| Crystal | Symmetry | System | Functional | Result |
|---|---|---|---|---|
| Ti2GaAl | P4/mmm | - | PBEsol | D(E) averaged from about 0.2 eV below to about 0.2 eV above E$_F$ 0.819 states/eV per atom |
| Mo$_3$CP$_2$ | R32 | (10$\bar{1}$0) surface, 6.2-Å-thick slab | PBEsol | mean nearest-neighbour distance 2.205 Å; film thickness (nucleus to nucleus) 5.234 Å; minimum atomic pair distance r$_{min}$ 1.977 Å |